First-principles data

gallium nitride, complex of a H interstitial and a Fe substitutional on Ga (H_i–Fe_Ga), charge +1, spin 5/2, about C3v symmetry, nucleus: Ga with 4 N at 1.93 to 2.08 Å, 4.29 Å from the atom with the most spin | HSE (remark: the isotropic part lacks core polarization) | Fermi contact term for ⁶⁹Ga: 11.8 MHz | axial hyperfine coupling constant b of ⁶⁹Ga (with A∥ = a + 2b): 2.10 MHz